Calculated properties

According to ωB97M-V/C-PCM//B3LYP-D4, the aqueous cleavage of the Ge-Si bond of GeH2-Si on an edge of a ten-atom cage cut from silicon and capped with H, as on a (100) face, with Si elsewhere (a cluster model of SiGe) by HF2⁻ (3 further explicit waters, etchant at 1 mol/L, direct path with no adduct) (remark: this method missed its lab check; ωB97M-V's barriers for Ge and SiGe are far above those from measured etch rates) has a Δ‡G at 25 °C (greatest increase from the reactants or any preceding local minimum) of 162.5 kJ mol⁻¹ and a log10 of the per-bond transition state theory rate in s⁻¹ at 25 °C in 1 M etchant of -15.7.
At the DD-r²SCAN + one-dimensional multiphonon theory with HSE06 coupling level, Hf on Al's site next to a vacancy of N in wurtzite AlN (P63mc) (net spin 2 μB at charge 0 and 1 μB at charge -1) (remark: from an extrapolated curve; such values missed their lab check badly, and real capture can be far faster) shows a direct MPE electron capture cross section at 300 K (initial charge 0) of 1.8e-20 cm².
At the LAK on r²SCAN geometries level, an In atom (bonded to 5 O; 3.98 Å from the defect) at an O vacancy holding one H (charge -1; as H on metal; the missing O was bonded to 1 In and 3 Zn; nearest metals Zn at 1.7 Å, Zn at 1.9 Å, In at 2.0 Å, Zn at 2.1 Å and Zn at 3.3 Å) in amorphous In-Ga-Zn oxide (In:Ga:Zn = 3:1:2) (remark: such values missed their lab check, which had only other elements; a learned potential made the glass; it may ionize in a larger cell; metals trap two of the electrons, and in HSE06 such forms are almost never as stable as charge +1) shows an indium-115 quadrupolar coupling C_Q of 251 MHz.
At the HSE06 on r²SCAN geometries level, an O atom (bonded to 3 Ga at 1.82 to 2.03 Å) in amorphous 1:4:1 indium-gallium-zinc oxide (defect-free quenched configuration #4) (remark: such values missed their lab check; a learned potential made the glass) shows a ¹⁷O C_Q of -4.32 MHz.